r2SCAN meta-GGA predicts that Zn3V2O8 [P-1] (at 15 GPa) has a lowest optical-branch frequency at the BZ center (negative for an imaginary mode) of -37.05 cm⁻¹. BEEF-vdW gives δ-Sb2Te a lowest optical-branch frequency at the BZ center (negative for an imaginary mode) of 20.91 cm⁻¹. DFT (PBEsol) predicts that CdBe7S5Se3 [P3m1] has a lowest optical-branch frequency at the BZ center (negative for an imaginary mode) of 38.07 cm⁻¹, an average electronic part of the relative permittivity of 5.867, a long-wavelength index of refraction (isotropic average) of 2.422 and a birefringence Δn (n_e − n_o) of 0.059. DFT (PBEsol) predicts that tetragonal La2NiO2 [No. 139] (constrained to the La2NiN2 lattice) has a lowest optical-branch frequency at the BZ center (negative for an imaginary mode) of 96.45 cm⁻¹. DFT (PBEsol) predicts that LaYC4 [Cmmm] has a lowest optical-branch frequency at the BZ center (negative for an imaginary mode) of 85.48 cm⁻¹. MACE-MPA-0 (machine-learned potential) gives AgCuZnGeTe4 [I-4] a lowest optical-branch frequency at the BZ center (negative for an imaginary mode) of 38.70 cm⁻¹. r2SCAN meta-GGA gives monoclinic ordered ZnS0.25Se0.75 [No. 8] ((001) in-plane biaxial strain of -1.5%, no out-of-plane cell relaxation) a lowest optical-branch frequency at the BZ center (negative for an imaginary mode) of 54.99 cm⁻¹, an average electronic part of the relative permittivity of 6.143 and a long-wavelength index of refraction (isotropic average) of 2.478. DFT (PBEsol) predicts that trigonal GaInAsBi [No. 156] (constrained to the GaInAsSb lattice) has a lowest optical-branch frequency at the BZ center (negative for an imaginary mode) of 13.96 cm⁻¹.